compound, space group, theory, result
WOBr4, I4, r²SCAN and r²SCAN+rVV10, electronic permittivity 6.06; ionic permittivity 2.94; refractive index 2.46; birefringence 0.226; reflectance below the gap 0.178; electronic polarisability 23.5 Å³ per formula unit
Cu2ZnO3, Pmmn, r²SCAN, rms displacement along one axis at 298 K (Cu) 0.086 Å; rms displacement along one axis at 298 K (Zn) 0.095 Å; rms displacement along one axis at 298 K (O) 0.092 Å